the reaction CH3C(CH2)C(CH2)(CH3)O* + O* → CH3C(CH2)(O)C(CH2)CH2* + OH* on Ru(10-11) by optB88-vdW//rev-vdW-DF2 (remark: not checked against measurements) -> reaction energy (each species adsorbed separately) 0.18 eV
hydrogenated amorphous silicon carbide (SiC:H) with 42% H (modelled as Si40C44H60), reaction Si-CH3 + HF → Si-F + CH4 of one molecule with one Si-CH3 bond, mean over 3 typical bonds by rev-vdW-DF2 on r2SCAN+rVV10 geometries (remark: the same calculation in r2SCAN+rVV10 missed its lab check on reaction energies; the glass is a bond-switching model) -> reaction energy (from the free gas and the empty glass, with the by-product removed to the gas, negative if favourable) -1.57 eV
CH2OH(a) → CHOH(a) + H(a) on the Si-terminated (111) face of TiSi2, Strukturbericht C54 by rev-vdW-DF2 (remark: not checked against measurements) -> reaction energy (each species adsorbed separately) 0.43 eV
reaction Al(EtCp)Cl2* → Al(EtCp)Cl* + Cl* on Al-terminated RuAl(100) by RPBE//rev-vdW-DF2 (remark: this method puts whole depositions too far uphill) -> reaction energy (each species adsorbed separately) 0.04 eV
reaction Co(iPr-amd)2* → Co(CH3CH(CH2)NC(CH3)NCH(CH3)CH3)(iPr-amd)* + H* on Co(0001), iPr-amd: N,N'-diisopropylacetamidinate by r2SCAN+rVV10//rev-vdW-DF2 (remark: this method puts whole depositions too far uphill; its magnetic state may differ from rev-vdW-DF2's; may be bound too weakly, as this method favours another spin) -> reaction energy (each species adsorbed separately) -0.60 eV
clean (110) facet of Mo, reaction Mo(NtBu)2(NMe2)2 → C12H29MoN4* + H* (by C-H scission; Mo(NtBu)2(NMe2)2 = bis(tert-butylimido)bis(dimethylamido)molybdenum), A = 1.54 nm² per cell by rev-vdW-DF2//r2SCAN+rVV10 (remark: not checked against measurements) -> reaction energy (from the separated reactants to the adsorbed products, with the surface annealed) -5.51 eV
clean (110) facet of W, reaction ethanedithiol → S* + C2H4* + S* + H* + H* (in which further bonds part too; ethanedithiol = 1,2-ethanedithiol), A = 1.13 nm² per cell by r2SCAN+rVV10 (remark: not checked against measurements; other bonds change too) -> reaction energy (from the separated reactants to the adsorbed products, with the surface annealed) -9.60 eV
reaction SiClI3* → SiClI2* + I* on Si-terminated ZrSi2(021) (axes c < a < b) by r2SCAN+rVV10//rev-vdW-DF2 (remark: not checked against measurements) -> reaction energy (each species adsorbed separately) -2.11 eV
OH-terminated amorphous HfO2 (6.7 OH nm⁻²), reaction [C4H9S]* + MoO2Cl2 → Cl* + [C4H9S]MoO2Cl at a full inhibitor layer of butanethiol (bound by BuSH + OH* → C4H9S* + H2O; 3.3 per nm²), less one molecule per cell,, A = 1.19 nm² per cell by HSE06-D3(BJ)//r2SCAN+rVV10 (remark: not checked against measurements; one patch of a glass that a learned potential made) -> reaction energy (from the separated reactants to the adsorbed products) -1.17 eV, reaction energy (from the separated reactants to the separated products) 0.25 eV
Ta(NH2)I* → Ta(HI)(NH)* on the N-terminated ε-TaN(10-11) surface by RPBE//rev-vdW-DF2 (remark: this method puts whole depositions too far uphill) -> reaction energy (each species adsorbed separately) 1.82 eV
β-Si3N4(0001) with 6.0 Si-H and 6.0 NH per nm², reaction N-H* + RuO4 → N-RuO3(OH)*, 1.50 nm² cell by rev-vdW-DF2//r2SCAN+rVV10 (remark: not checked against measurements) -> reaction energy (from the separated reactants to the adsorbed products) 0.88 eV
reaction NbCp2* + H* → Nb(Cp)* + CpH* on Si-terminated NbSi2(10-12) by r2SCAN+rVV10//rev-vdW-DF2 (remark: this method puts whole depositions too far uphill) -> reaction energy (each species adsorbed separately) -1.15 eV